{"compound": "Sc5SeS4", "space_group": "No. 166", "system": "point defect Cl_Se, site fraction 1/4", "method": "BEEF-vdW", "DOS within ~0.4 eV of EF [states/eV per atom]": 0.577}
{"compound": "Ni9Pd3Co2Mn", "space_group": "No. 8", "method": "PET-OMat-S (machine-learned potential)", "average volume per atom [A^3/atom]": 12.0}